Simulation summary

Task: estimate the r²SCAN+rVV10 result for AgTi₄ in I4/mmm (+4.5% shear strain between [100] and [001]).
Answer: theoretical energy gap 0.00 eV

Q: What does HISS give for ZrRhAl₅ in P4/mmm (remark: without LO-TO splitting)?
A: The highest optical phonon frequency at Γ is 363 1/cm.

Q: What does GGA-PBEsol give for Sr₂Fe₂OS₂H₂ in I4/mmm (on the lattice of Sr2Fe2OS2F2) (remark: without LO-TO splitting)?
A: The highest optical phonon frequency at Γ is 916 1/cm.

Task: estimate the WC result for ZrPdCuSn in F-43m.
Answer: density of states within about 0.2 eV of the Fermi energy 0.363 states/eV per atom and mean carrier speed at the Fermi energy 6.319 10⁵ m/s

Task: estimate the SevenNet-0 (machine-learned potential) result for ZnCd₂Al₃Bi₃Se₃ in Cm.
Answer: min. optical phonon freq. at Γ (imag. as negative) 35.89 1/cm

Task: estimate the HISS+SOC result for Al₄GaAs₅ in Imm2.
Answer: volume 22.6 A^3/atom

Task: estimate the r2SCAN meta-GGA result for SrAgSCl in P4/nmm (-1.2% uniaxial strain along [001]).
Answer: theoretical energy gap 1.66 eV

Q: What does GGA-PBEsol give for Ba₃HfZrTiO₉ in P3m1 (+1% biaxial strain in the (0001) plane)?
A: The min. optical phonon freq. at Γ (imag. as negative) is 83.38 1/cm.